Computed values

With DFT (r2SCAN), we obtain for 6H-carborundum(21-30) surface a surface energy per unit area of 3.30 J/m2. When SiC (hexagonal, P63mc) is measured, the mean surface energy is 3 J/m².

Calculations on hcp elemental magnesium(11-20) surface with DFT (r2SCAN) yield a surface energy per unit area of 0.80 J/m2. Experimentally, Mg (P63/mmc) has a mean surface energy of 0.79 J/m².

With DFT (r2SCAN), we obtain for AuBi2(100) surface [No. 205] a surface energy per unit area of 0.32 J/m2.

With DFT (r2SCAN), we obtain for ScZn8Si7Sb16(100) surface [No. 82] a surface energy per unit area of 0.56 J/m2.

With r2SCAN+rVV10, we obtain for the (100) surface of AlI3Cl6 [C2/c] a surface energy per unit area of 0.13 J/m2.

With DFT (r2SCAN), we obtain for Zr2CO(10-17) surface [No. 166] a surface energy per unit area of 1.75 J/m2.

Calculations on HfGeTe3(101) surface [No. 62] with DFT (r2SCAN) yield a surface energy per unit area of 0.07 J/m2.

With DFT (r2SCAN), we obtain for Hf4ZrC4(31-2) surface [No. 8] a surface energy per unit area of 1.93 J/m2.

With DFT (r2SCAN), we obtain for the (11-26) surface of PrAg3Te3 [R-3] a surface energy per unit area of 0.34 J/m2.

Calculations on K2SiN2(100) surface [No. 72] with DFT (r2SCAN) yield a surface energy per unit area of 0.36 J/m2.

Calculations on MgHgO2(10-11) surface [No. 166] with r2SCAN+rVV10 yield a surface energy per unit area of 0.88 J/m2.

With r2SCAN+rVV10, we obtain for the (0001) surface of Zr2AsTe2 [R-3m] a surface energy per unit area of 0.19 J/m2.

With DFT (r2SCAN), we obtain for the (100) surface of AgAuS [P21/m] a surface energy per unit area of 0.12 J/m2.

Calculations on Ca2MgTeO6(100) surface [No. 14] with r2SCAN+rVV10 yield a surface energy per unit area of 1.63 J/m2.

Calculations on L12 Pt3Zn(110) surface [No. 221] with DFT (r2SCAN) yield a surface energy per unit area of 1.77 J/m2.

With DFT (r2SCAN), we obtain for A15 trichromium silicide(321) surface a surface energy per unit area of 2.47 J/m2.

Calculations on the (011) surface of La11LuGa20O48 [F222] with DFT (r2SCAN) yield a surface energy per unit area of 1.25 J/m2.

Calculations on Ta6Nb(10-10) surface [No. 148] with r2SCAN+rVV10 yield a surface energy per unit area of 3.02 J/m2.

With DFT (r2SCAN), we obtain for Y5Ni2Te2(001) surface [No. 63] (spin polarization neglected) a surface energy per unit area of 0.57 J/m2.

Calculations on K2ZnSiTe4(301) surface [No. 121] with r2SCAN+rVV10 yield a surface energy per unit area of 0.40 J/m2.

Calculations on Fe6CoAl(113) surface [No. 123] with DFT (r2SCAN) yield a surface energy per unit area of 2.48 J/m2.

With DFT (r2SCAN), we obtain for Be2SnSiP4(101) surface [No. 82] (remark: may be polar) a surface energy per unit area of 1.22 J/m2.

Calculations on Sc3Si(111) surface [No. 86] with DFT (r2SCAN) yield a surface energy per unit area of 1.41 J/m2.

With r2SCAN+rVV10, we obtain for the (0001) surface of Sr2H3I [P-3m1] a surface energy per unit area of 0.54 J/m2.

Calculations on rhombohedral barium metatitanate(11-20) surface [No. 160] with DFT (r2SCAN) yield a surface energy per unit area of 1.16 J/m2.

With DFT (r2SCAN), we obtain for the (20-21) surface of Ta2Ni3Ru3 [P-6m2] a surface energy per unit area of 2.66 J/m2.

With DFT (r2SCAN), we obtain for LaRh5Si2(001) surface [No. 71] a surface energy per unit area of 1.83 J/m2.

With r2SCAN+rVV10, we obtain for the (10-1) surface of Zn3Bi4Sb2 [P-1] (remark: perhaps lowered by a distortion) a surface energy per unit area of 0.48 J/m2.

With DFT (r2SCAN), we obtain for half-Heusler HoAuPb(331) surface a surface energy per unit area of 1.22 J/m2.

Calculations on Zr3Ag4(001) surface [No. 139] with DFT (r2SCAN) yield a surface energy per unit area of 1.38 J/m2.

Calculations on SmFe2SiC(001) surface [No. 63] with DFT (r2SCAN) yield a surface energy per unit area of 2.27 J/m2.

Calculations on Cu4ZnAl5(10-10) surface [No. 164] with DFT (r2SCAN) yield a surface energy per unit area of 1.27 J/m2.